Computed values

Crystal & Case & Theory & Remark & Spin-up specific resistance [fΩ m²] & Spin-down resistance-area product [fΩ m²] \\
\hline
Co at the (20-21)[1-210] symmetric tilt grain boundary in hcp Ru & substituting for Ru, 4.18 solute atoms per nm² & r2SCAN + Landauer transport & this method missed its lab check on pure metals' clean boundaries; what a magnetic solute adds depends strongly on the functional; the functionals differ on the solute's moment; may not be converged & 1.48 & 1.02 \\
Ti substituting for Ni at the Σ5 (310)[001] symmetric tilt grain boundary in CsCl-type NiAl & 1.29 solute atoms per nm² & r2SCAN + Landauer transport & this method missed its lab check on pure metals' clean boundaries; what a magnetic solute adds depends strongly on the functional; the functionals differ on the solute's moment; may not be converged & 1.91 & 1.78 \\
Ru solute at the Cu Σ5(310)[001] STGB (fcc) & sitting substitutionally on Cu positions, solute excess counted as 4.95 solute atoms per nm² & r2SCAN + Landauer transport & this method missed its lab check on pure metals' clean boundaries; what a magnetic solute adds depends strongly on the functional; the functionals differ on the solute's moment; may not be converged & 0.860 & 1.74 \\
Mn in fcc Rh (at the Σ3 (111)[1-10] coherent twin STGB) & sitting substitutionally on Rh positions, solute excess counted as 3.2 solute atoms per nm² & PBEsol + Landauer transport & the same calculation in r2SCAN missed its lab check on pure metals' clean boundaries; what a magnetic solute adds depends strongly on the functional; may not be converged & 0.259 & 0.491 \\
Ir/Ti/Ir via interface, fcc Ir(111) on both sides, with 2 atomic planes of hcp Ti(0001) & bottom-to-top order, 16:13:16 commensurate interface supercell (surface cells per layer), max. strain 1.8%, layer-to-layer twist of close-packed rows 14°, then 14°, top and bottom electrodes aligned & LDA + Landauer transport & the same calculation in r2SCAN missed its lab check on sharp joins of pure metals; an idealized interface; a layer is distorted or partly rebuilt; its magnetic state is unsure; a lower structure may exist & 3.21 & 3.21 \\
Co substituting for Ru at the Σ3 (112)[1-10] symmetric tilt grain boundary in CsCl-type RuAl & 1.15 at/nm² of solute & LDA + Landauer transport & the same calculation in r2SCAN missed its lab check on pure metals' clean boundaries; the functionals differ widely on the added resistance; what a magnetic solute adds depends strongly on the functional; the functionals differ on the solute's moment; may not be converged & 1.38 & 1.30 \\
L12 Al3Sc Σ5 (210)[001] symmetric tilt boundary with Mn replacing Sc & 2.68 at/nm² of solute & PBEsol + Landauer transport & the same calculation in r2SCAN missed its lab check on pure metals' clean boundaries; what a magnetic solute adds depends strongly on the functional; may not be converged & 4.07 & 3.62 \\
Mn at the Σ5 (210)[001] symmetric tilt grain boundary in fcc Ir & substituting for Ir, 1.21 solute atoms per nm² & r2SCAN + Landauer transport & this method missed its lab check on pure metals' clean boundaries; what a magnetic solute adds depends strongly on the functional; may not be converged & 1.01 & 1.04 \\
Σ13 (31-40)[0001] symmetric tilt grain boundary in hcp Ti & - & PBEsol + Landauer transport & the same calculation in r2SCAN missed its lab check; a lower structure may exist; its magnetic state is unsure & 4.56 & 4.56 \\
Co substituting for Si at the Σ3 (112)[1-10] symmetric tilt grain boundary in fluorite CoSi2 & 0.96 at/nm² of solute & PBEsol + Landauer transport & the same calculation in r2SCAN missed its lab check on pure metals' clean boundaries; what a magnetic solute adds depends strongly on the functional; the functionals differ on the solute's moment; may not be converged & 3.30 & 3.26 \\
Mn at the Σ3 (112)[1-10] symmetric tilt grain boundary (coherent twin) in bcc Mo & substituting for Mo, 2.74 solute atoms per nm² & PBEsol + Landauer transport & the same calculation in r2SCAN missed its lab check on pure metals' clean boundaries; the functionals differ widely on the added resistance; what a magnetic solute adds depends strongly on the functional; the functionals differ on the solute's moment; may not be converged & 1.52 & 1.34 \\
fcc-Cu(111)/CsCl-structured RuAl(110) heterointerface & listed bottom to top, 18:8 surface-cell match, strain ≤ 1.3%, close-packed rows parallel & PBEsol + Landauer transport & the same calculation in r2SCAN missed its lab check on sharp joins of pure metals; an idealized interface; its magnetic state is unsure & 2.01 & 2.01 \\